Simulation summary

BiAs3Sb4Se6Te6 (Pm, no. 6)
functional: HSE
remark: doubtful: it includes the strain energy of another functional's geometry
alloy formation enthalpy from the Cm parent compounds Bi2Sb2Se3Te3 and As2Sb2Se3Te3: 15.52 meV per atom